PBE predicts that a 2D slab of HfZrSnSe6 (at the lattice parameters of HfZrTiSe6) (remark: doubtful: the gap is so narrow that the bands may be crossed or inverted) has a calculated smallest direct gap of 0.376 eV. GW (G0W0 from PBE) predicts that ordered Sn0.5Si0.5C (P63mc) (under biaxial strain of -2.4% in the (0001) plane, other dimensions fixed) has a calculated smallest direct gap of 2.858 eV. HSEsol predicts that Lu4Ti3O12 (R-3) has a calculated smallest direct gap of 4.149 eV. HSE06@PBE predicts that PbSi2N4 (I-42d) has a calculated smallest direct gap of 2.107 eV. PBE0 predicts that In2AlP2As (Cm) (+2% strain applied along the [010] axis) has a calculated smallest direct gap of 2.445 eV. PBE gives CdPbTe2 (P3m1) a calculated smallest direct gap of 1.269 eV. LDA gives AgBr (F-43m) (+1% equibiaxial strain in (001)) a calculated smallest direct gap of 0.822 eV. In the lab, unstrained AgBr (phase not stated) shows a smallest direct gap of 4.44 eV (4.2 K, exciton peak plus binding energy, optical absorption). r²SCAN predicts that kesterite-type Cu2ZnSnSe4 (-0.75% equibiaxial strain in (001)) (remark: doubtful: the gap is so narrow that the bands may be crossed or inverted) has a calculated smallest direct gap of 0.074 eV. Measurements on unstrained Cu2ZnSnSe4 (I-4) find a band gap of 1.05 eV (single crystal, electrolyte electroreflectance).